Simulation summary

Ca2AgCuS2F2 (P-4m2) by DFT (r2SCAN) → energy at which optical absorption first reaches 10 per micrometre 3.543 eV, reflectance R at λ = 589 nm 18.80 %, real refractive index (589 nm) 2.526, absorption index k at 589 nm 0.112, real refractive index (193 nm) 1.979, absorption index k at 193 nm 1.174